First-principles data

## CrNiF6 in R-3, no. 148
r²SCAN0 results
computed VBM–CBM gap: 3.69 eV